Within r2SCAN+rVV10, PtSSe in P63mc (on the lattice of HfSSe) is found to have an elastic stiffness constant C44 of 4.04 GPa.
Within PBEsol+D3(BJ), Sr3Zn4Si2 in C2/m (at 1.5 GPa) is found to have a density of states N(E) averaged over approximately E_F ± 0.2 eV of 0.456 states/eV per atom.
Zr3TiO8 in P-43m (+1.2% biaxial strain in the (001) plane) was studied in MACE-MPA-0 (machine-learned potential), where its atomic volume equals 11.5 Å^3/atom.
niobium gallium nitride (Nb₃GaN) in Cmcm was studied in GGA-PBEsol, where its θ_D from the mean sound velocity equals 477.3 K.